DFT results

formula  case  method  remark  integrated s spin density within the atom's PAW sphere [electrons]  atomic p spin population (PAW sphere) [electrons]  spin-up minus spin-down d occupation in the atom's PAW sphere [electrons]
low-density amorphous InGaZnO4 (4.75 g/cm³)  Zn atom (neighbours O at 1.92, 1.97 and 2.03 Å; nearest metal Ga at 2.87 Å; 3.82 Å from the defect) at an O vacancy holding one H (charge 0; as H on metal; the missing O was bonded to 1 Ga and 3 Zn; nearest metals Ga at 1.6 Å, Zn at 1.8 Å, Zn at 2.2 Å, Zn at 3.7 Å and Zn at 3.8 Å)  HSE06 on r2SCAN geometries  a learned potential made the glass; this form is never the stable one in HSE06  0.033  0.036  0.015